Formula & Space group & System & Functional & Remark & Result \\
\hline
the reaction Ni(tmeda)Cl2* + BH2* → Ni(tmeda)Cl* + BH2Cl* on Ni(111) & - & tmeda: tetramethylethylenediamine & rev-vdW-DF2 & this method missed its lab check; the path may rise further; the barrier may be far too high, as the path may not begin at the reactant's lowest pose; only an estimate, as no saddle converged & transition-state energy relative to the separately adsorbed reactants 0.26 eV \\
the gas-phase dissociative ionization e⁻ + GeCl2(OH) → GeCl2 + OH⁺ + 2 e⁻ & - & - & PBE0-D3(BJ)//ωB97X-D3(BJ) & not checked against measurements & thermodynamic energy threshold E_thr at 0 K 15.15 eV \\
bixbyite In2O3 & - & O–O defect pair (O_i–O_i), charge +1, spin 1/2, about C1 symmetry, nucleus: In with 6 O at 2.11 to 2.24 Å, 4.63 Å from the atom with the most spin & PBEsol on HSE06 geometries & - & e²Qq/h of ¹¹⁵In 140 MHz; local spin population from Voronoi analysis 0.000 electrons \\
Ca-doped polar orthorhombic Hf0.5Zr0.5O2 (Pca2₁) with Ca on 3.12% of cation sites and charge-compensating vacancies on 1.56% of O sites & - & clamped to the polar phase's (001) plane at +3% biaxial strain, in its own lowest orientation, one quasi-random Zr16Hf15CaO63 cell & DFT-LDA & not checked against measurements & ΔE relative to the polar Pca2_1 film -24.3 meV per formula unit \\
Al(CH3)Cl* fragmentation step giving AlCl* + CH3* on an Rh(111) slab & - & - & r²SCAN+rVV10//rev-vdW-DF2 & this method puts whole depositions too far uphill; the slab's lower magnetic state isn't used & energy change of the surface reaction, each species adsorbed on its own -0.21 eV \\
SiO2(101) (α-cristobalite, 4.9 single silanols/nm²) & - & band of the O-H stretch of weakly hydrogen-bonded OH bonded to Si (the lower in wavenumber of 2 such; one mode per cell) at the reacting site after the step Hf-O-H* + ZrCl4 → Hf-O-ZrCl3* + HCl (earlier: HfCl4 binds at O-H and loses Cl as HCl, then H2O replaces the grafted group's Cl with OH, releasing HCl (three times)), 1.6 nm² cell & DFT (PBEsol) & not checked against measurements; the product may have lower forms & surface-normal component of the infrared intensity per cell 340 km/mol \\
gallium arsenide (GaAs) & - & interstitial N atom (N_i), charge -1, atom: Ga with 1 N at 1.91 Å and 4 As at 2.42 to 2.69 Å, 1.9 Å from the defect & HSE06 ΔSCF on r²SCAN geometries & such values missed their lab check, which had only other elements; one k-point can split like atoms by about 0.3 eV & Ga 2p core-level shift relative to the perfect crystal -0.52 eV \\
NH2/H-terminated AlN(10-10), with one NH2 per surface Al and one H per surface N & - & reaction N-H* + AlEt3 → N-AlEt2* + C2H6 (first ligand exchange), 0.93 nm² cell & rev-vdW-DF2//r²SCAN+rVV10 & r2SCAN+rVV10 missed its lab check on barriers & forward reaction barrier from the adsorbed state 1.09 eV; ETS − E(separated reactants) -0.30 eV; ΔE‡_rev (adsorbed products) 2.03 eV \\
a free-standing (001) film of 6 cation layers cut from polar orthorhombic (Pca21) HfO2 & - & polar axis c, 1×2 cell, with 2 × (OH⁻ added on the positive face and H⁺ added on the negative face), doped with 1 La for Hf and 1 F for O per 52 Å² cell, dopants in the outermost cation layer at the polarization's positive face & r²SCAN+rVV10 & not checked against measurements; sensitive to the arrangement of H; the k-mesh can miss a band edge & ionisation potential at the positive polar surface 6.83 eV; ionization energy (IE) at the face with negative polarization charge 5.71 eV; electron affinity χ of the positively poled surface 2.77 eV; EA of the negatively polarized surface 1.65 eV; calculated VBM–CBM gap (counting any surface states) 4.06 eV \\
lattice diffusion of Mo in Mo & - & - & r²SCAN+rVV10 & the same calculation in r2SCAN missed its lab check & migration barrier of the Mo vacancy 1.36 eV \\
gas-phase dissociation GeH3Et → GeH2Et + H & - & - & ωB97M-V//ωB97X-D3(BJ) & not checked against measurements & bond strength (BDE, 0 K) 3.57 eV \\
rhombohedral boron subnitride B13N2 & - & - & RPBE//rev-vdW-DF2 & not checked against measurements; has imaginary modes & formation enthalpy (from α-boron and N₂ gas) -0.15 eV per atom \\
Mo-Al compound MoAl5 & P6_322 & r2SCAN structure & HSE06 hybrid DFT & - & G/A (ballistic) across (0001) 0.270 ×10¹⁵ S/m²; G/A (ballistic) across (10-10) 0.301 ×10¹⁵ S/m²; G/A (ballistic) across (11-20) 0.305 ×10¹⁵ S/m²; G/A (ballistic) across (10-11) 0.288 ×10¹⁵ S/m² \\
Al(CH3)3 adsorbed on the bare ZrN(100) surface & - & coverage 0.73 per nm², intact & rev-vdW-DF2 & the same calculation in r2SCAN+rVV10 missed its lab check & binding energy relative to ½ Al2Me6(g) (negative = more stable than the free dimer) -1.78 eV \\
gaseous ICl2 & - & name: iodine dichloride & PBE0-D3(BJ)//ωB97X-D3(BJ) & not checked against measurements & first vertical ionization energy 10.02 eV; adiabatic ionisation energy 9.05 eV; vertical EA 3.49 eV; adiabatic electron affinity 4.33 eV; anion VDE 4.41 eV \\
TiN(100) slab, initially bare, with O surface coverage of 16.8 atoms per square nanometre & - & removal of one surface atom as TiO2(g), 0.71 nm² cell & rev-vdW-DF2//r²SCAN+rVV10 & not checked against measurements; a rebuilt layer, which a real surface needn't reach; an upper bound; the slab may be too thin & energy of removal at the most favourable site found, using surface ligands where any are needed 5.92 eV \\